{"compound": "baddeleyite-type hafnium oxide", "system": "Cuᵢ-Al_Hf, charge -1, spin 1/2, about C1 symmetry, nucleus: Hf with 7 O at 2.07 to 2.26 Å and 1 Cu at 2.71 Å, 2.71 Å from the atom with the most spin", "method": "PBEsol on HSE06 geometries", "remark": "hardly checked against measurements for such a metal; this charge is never the stable one; the orbital term is left out, and may be large; the isotropic part lacks core polarization", "A_iso(¹⁷⁷Hf) [MHz]": 4.48, "¹⁷⁷Hf anisotropic hyperfine parameter b (A∥ = a + 2b) [MHz]": 3.98}
{"compound": "ordered Hf₀.₅Zr₀.₅O₂", "space_group": "Pc", "system": "W_Hf-Sr_Hf, polar orthorhombic phase, Hf and Zr in alternate (001) planes, charge -2, spin 1, about C1 symmetry, nucleus: Hf with 7 O at 2.04 to 2.24 Å, 3.47 Å from the atom with the most spin", "method": "PBEsol on HSE06 geometries", "remark": "hardly checked against measurements for such a metal; the isotropic part lacks core polarization", "A_iso(¹⁷⁷Hf) [MHz]": 8.66, "¹⁷⁷Hf anisotropic hyperfine parameter b (A∥ = a + 2b) [MHz]": 0.34}